Task: estimate the r²SCAN+U result for Na2CuMgF6 [P21/c].
Answer: ⟨V_Bader⟩(Na) 8.1 Å^3, ⟨V_Bader⟩(Cu) 8.6 Å^3, ⟨V_Bader⟩(Mg) 4.4 Å^3 and ⟨V_Bader⟩(F) 14.0 Å^3

Task: estimate the r²SCAN+U result for copper nickel chromium oxide (CuNiCrO4) [Imma].
Answer: ⟨V_Bader⟩(Cu) 10.8 Å^3, ⟨V_Bader⟩(Ni) 7.9 Å^3, ⟨V_Bader⟩(Cr) 7.1 Å^3 and ⟨V_Bader⟩(O) 11.0 Å^3

Task: estimate the r2SCAN result for lithium lanthanum cerium sulfide (Li2LaCeS4) [P2/m].
Answer: ⟨V_Bader⟩(Li) 4.2 Å^3, ⟨V_Bader⟩(La) 20.7 Å^3, ⟨V_Bader⟩(Ce) 20.1 Å^3 and ⟨V_Bader⟩(S) 33.6 Å^3

Task: estimate the r²SCAN+rVV10 result for nickel iridium telluride (NiIrTe4) [P2/m].
Answer: ⟨V_Bader⟩(Ni) 12.9 Å^3, ⟨V_Bader⟩(Ir) 20.0 Å^3 and ⟨V_Bader⟩(Te) 27.3 Å^3

Q: What does r2SCAN give for C1 Mg4 N4 [Pnma]?
A: The ⟨V_Bader⟩(Mg) is 5.2 Å^3, the ⟨V_Bader⟩(C) is 6.0 Å^3 and the ⟨V_Bader⟩(N) is 18.4 Å^3.

Task: estimate the r2SCAN result for RhAuAl2 [Cm].
Answer: ⟨V_Bader⟩(Rh) 22.7 Å^3, ⟨V_Bader⟩(Au) 24.0 Å^3 and ⟨V_Bader⟩(Al) 6.2 Å^3

Task: estimate the r²SCAN+rVV10 result for NaBrCl3 [P1].
Answer: ⟨V_Bader⟩(Na) 10.3 Å^3, ⟨V_Bader⟩(Br) 31.8 Å^3 and ⟨V_Bader⟩(Cl) 30.2 Å^3

Task: estimate the r2SCAN result for intermetallic Ti2NbMo [Cmcm].
Answer: ⟨V_Bader⟩(Ti) 12.4 Å^3, ⟨V_Bader⟩(Nb) 21.0 Å^3 and ⟨V_Bader⟩(Mo) 21.1 Å^3

Task: estimate the r2SCAN result for intermetallic Y6PdCu5 [Cmmm].
Answer: ⟨V_Bader⟩(Y) 16.5 Å^3, ⟨V_Bader⟩(Pd) 28.9 Å^3 and ⟨V_Bader⟩(Cu) 24.6 Å^3

Q: What does r2SCAN give for TlC3H2Se [P-1]?
A: The ⟨V_Bader⟩(Tl) is 32.8 Å^3, the ⟨V_Bader⟩(C) is 11.2 Å^3, the ⟨V_Bader⟩(H) is 5.9 Å^3 and the ⟨V_Bader⟩(Se) is 30.7 Å^3.

Task: estimate the r2SCAN result for CrB-type CaSi.
Answer: ⟨V_Bader⟩(Ca) 15.0 Å^3 and ⟨V_Bader⟩(Si) 32.4 Å^3

Q: What does r2SCAN give for zirconium cadmium hydride (Zr3CdH) [Pm-3m]?
A: The ⟨V_Bader⟩(Zr) is 18.7 Å^3, the ⟨V_Bader⟩(Cd) is 27.1 Å^3 and the ⟨V_Bader⟩(H) is 6.1 Å^3.

Task: estimate the r2SCAN result for strontium bismuth vanadium oxide (Sr3BiV3O12) [C2/m].
Answer: ⟨V_Bader⟩(Sr) 16.5 Å^3, ⟨V_Bader⟩(Bi) 17.1 Å^3, ⟨V_Bader⟩(V) 7.3 Å^3 and ⟨V_Bader⟩(O) 15.0 Å^3

Task: estimate the r²SCAN+U result for strontium lanthanum vanadium oxide (Sr3LaV4O12) [I4/m].
Answer: ⟨V_Bader⟩(Sr) 15.2 Å^3, ⟨V_Bader⟩(La) 17.1 Å^3, ⟨V_Bader⟩(V) 6.8 Å^3 and ⟨V_Bader⟩(O) 11.8 Å^3

Q: What does r²SCAN+U give for As2 Fe1 O8 Y1 [I-4m2]?
A: The ⟨V_Bader⟩(Y) is 11.3 Å^3, the ⟨V_Bader⟩(Fe) is 8.2 Å^3, the ⟨V_Bader⟩(As) is 7.7 Å^3 and the ⟨V_Bader⟩(O) is 13.7 Å^3.

Task: estimate the r2SCAN result for FeRh3Ir [P21/m].
Answer: ⟨V_Bader⟩(Fe) 9.8 Å^3, ⟨V_Bader⟩(Rh) 14.2 Å^3 and ⟨V_Bader⟩(Ir) 15.7 Å^3

Task: estimate the r²SCAN+rVV10 result for NbS2 [Cmcm].
Answer: ⟨V_Bader⟩(Nb) 12.6 Å^3 and ⟨V_Bader⟩(S) 23.1 Å^3

Q: What does r²SCAN+rVV10 give for cesium scandium protactinium telluride (Cs2Sc2PaTe6) [C2/m]?
A: The ⟨V_Bader⟩(Cs) is 40.0 Å^3, the ⟨V_Bader⟩(Sc) is 12.1 Å^3, the ⟨V_Bader⟩(Pa) is 23.1 Å^3 and the ⟨V_Bader⟩(Te) is 47.5 Å^3.

Q: What does r²SCAN+rVV10 give for barium protactinium arsenide (Ba2PaAs3) [C2/m]?
A: The ⟨V_Bader⟩(Ba) is 28.6 Å^3, the ⟨V_Bader⟩(Pa) is 22.4 Å^3 and the ⟨V_Bader⟩(As) is 36.9 Å^3.

Task: estimate the r²SCAN+rVV10 result for potassium magnesium rhodium chloride (KMgRhCl6) [P312].
Answer: ⟨V_Bader⟩(K) 21.7 Å^3, ⟨V_Bader⟩(Mg) 5.4 Å^3, ⟨V_Bader⟩(Rh) 13.2 Å^3 and ⟨V_Bader⟩(Cl) 30.5 Å^3

Q: What does r2SCAN give for VFe2Co [F-43m]?
A: The ⟨V_Bader⟩(V) is 9.8 Å^3, the ⟨V_Bader⟩(Fe) is 12.2 Å^3 and the ⟨V_Bader⟩(Co) is 12.9 Å^3.

Q: What does r2SCAN give for chromium selenide (Cr7Se8) [C2/m]?
A: The ⟨V_Bader⟩(Cr) is 11.7 Å^3 and the ⟨V_Bader⟩(Se) is 26.6 Å^3.

Q: What does r²SCAN+rVV10 give for barium palladium arsenide (Ba3Pd2As4) [C2/m]?
A: The ⟨V_Bader⟩(Ba) is 26.5 Å^3, the ⟨V_Bader⟩(Pd) is 24.3 Å^3 and the ⟨V_Bader⟩(As) is 26.7 Å^3.

Q: What does r2SCAN give for rubidium oxide (Rb2O2) [Immm]?
A: The ⟨V_Bader⟩(Rb) is 26.2 Å^3 and the ⟨V_Bader⟩(O) is 16.5 Å^3.